First-principles data

compound & system & functional & remark & result \\
\hline
the reaction NH3* → NH2* + H* on Ir(111) precovered with 7.8 Cl per nm² & 1.03 nm² cell & r²SCAN+rVV10//rev-vdW-DF2 & the same calculation in rev-vdW-DF2 missed its lab check on clean surfaces' barriers; the layer rearranges into a higher form than its reference, and a lower one may exist; the search may have missed a lower arrangement of the layer & intrinsic activation energy of the surface step, from the adsorbed reactant 2.13 eV; reverse activation energy relative to the separately adsorbed products 0.59 eV; TS energy vs. gas-phase reactant 0.34 eV; ΔΔE_TS (covered − clean, each vs. gas phase) 0.41 eV \\
dissociation of adsorbed MoO2I2 into adsorbed MoO2I and I on CO-precovered Mo(321) (7.2 CO per nm²) & 1.11 nm² cell & r²SCAN+rVV10//rev-vdW-DF2 & the same calculation in rev-vdW-DF2 missed its lab check on clean surfaces' barriers; the layer rearranges into a higher form than its reference, and a lower one may exist; it may split as it lands; the saddle has no imaginary mode on a rigid slab; the surface itself rearranges; the top lies below the separated reactants or products & intrinsic activation energy of the surface step, from the adsorbed reactant -0.02 eV \\